First-principles data

We ran PBE+U on triclinic Li₅Zr₂Co₃O₁₀ [P1, No. 1] and found that its length of lattice vector a is 5.204 angstrom, its lattice parameter b is 5.312 angstrom and its lattice parameter c is 8.039 angstrom.